AlGa in Cm | PBEsol (remark: doubtful: two programs disagree under PBEsol) | enthalpy of mixing ΔH_mix with respect to pure R-3m gallium and R-3m aluminum: -35.14 meV/atom